Computed values

crystal & symmetry & case & functional & remark & reciprocal of the direction-averaged inverse hole effective mass [m₀] \\
\hline
NbF5 & P4/n, no. 85 & 6 GPa & rev-vdW-DF2 & doubtful & 4.840 \\